DFT results

crystal & symmetry & case & functional & result & experiment \\
\hline
rhombohedral strontium carbonate & R32 & - & DFT-HSE06 & a-axis lattice constant 5.165 Å; unit-cell edge length c 9.493 Å; ρ$_{calc}$ 3.353 g/cc; mean NN distance 1.535 Å & SrCO3 (strontianite, Pnma): density 3.8 g/cm³ (specific gravity of mineral) \\
rhombohedral AcCsSSe & R3m & - & DFT-r2SCAN & a-axis lattice constant 4.524 Å; unit-cell edge length c 25.18 Å; ρ$_{calc}$ 5.257 g/cc; mean NN distance 3.201 Å & - \\
trigonal AsGaInSb & P3m1 & - & DFT-r2SCAN & a-axis lattice constant 4.327 Å; unit-cell edge length c 21.26 Å; ρ$_{calc}$ 5.509 g/cc; mean NN distance 2.603 Å & - \\
cubic AsCu$_{3}$S$_{4}$ & P$\bar{4}$3m & - & DFT-r2SCAN & a-axis lattice constant 5.259 Å; ρ$_{calc}$ 4.496 g/cc; mean NN distance 2.274 Å & AsCu3S4 (enargite, Pmn21): density 4.45 g/cm³ (natural mineral) \\
tetragonal AuBa$_{2}$Cu & P4/mmm & - & DFT-r2SCAN & a-axis lattice constant 3.967 Å; unit-cell edge length c 7.895 Å; ρ$_{calc}$ 7.152 g/cc; mean NN distance 3.427 Å & - \\
rhombohedral ordered GeS0.25Se0.25Te0.5 & R3m & under biaxial strain of -1.5% in the (0001) plane & DFT-r2SCAN & a-axis lattice constant 3.965 Å; unit-cell edge length c 44.02 Å; ρ$_{calc}$ 5.458 g/cc; mean NN distance 2.673 Å; shortest Ge–X distance (X in the first shell) 2.556 Å; largest Ge–ligand distance in the first coordination shell 3.337 Å & - \\
tetragonal GaPt$_{2}$SbZr$_{2}$ & I$\bar{4}$2d & uniaxially strained by +0.8% along [110] & DFT-r2SCAN & a-axis lattice constant 6.313 Å; unit-cell edge length c 12.52 Å; ρ$_{calc}$ 10.17 g/cc; mean NN distance 2.683 Å; shortest Pt–X distance (X in the first shell) 2.662 Å; largest Pt–ligand distance in the first coordination shell 2.793 Å & - \\
InS & R-3m & -2% biaxial strain in the (0001) plane & r²SCAN+D3(BJ) & a-axis lattice constant 3.798 Å; unit-cell edge length c 24.78 Å; ρ$_{calc}$ 4.728 g/cc; mean NN distance 2.504 Å; shortest In–X distance (X in the first shell) 2.504 Å; largest In–ligand distance in the first coordination shell 2.788 Å & unstrained InS (Pnnm): density 5.18 g/cm³ \\